Calculated properties

With r²SCAN, we obtain for Ag$_2$MnSiS$_4$ (I$\bar{4}$2m, No. 121) a Néel point of 9.3 K, a mean-field transition temperature T$_{MF}$ of 21 K, a Curie-Weiss temperature θ$_{CW}$ of -33 K, a magnon band width of 2.8 meV and a largest spin-wave velocity of 2.3 km s⁻¹.